Simulation summary

Compound & Case & Theory & Remark & Infrared intensity (per cell, summed over both in-plane directions) [km/mol] \\
\hline
(101)-oriented alpha-cristobalite SiO$_2$ with 4.9 Q3 Si-OH surface sites per nm² & band of the Mo-N stretch of N bonded to two C and Mo (3 modes per cell) at the reacting site before the step O-Mo(NMe2)3* → O-MoH(NMe2)2* + MeN=CH2 (earlier: Mo(NMe2)4 binds at O-H and loses NMe2 as HNMe2), simulation cell of 1.6 nm² & PBEsol & not checked against measurements; less sure, as it couples to atoms that were held; rough, from few k-points & 71 \\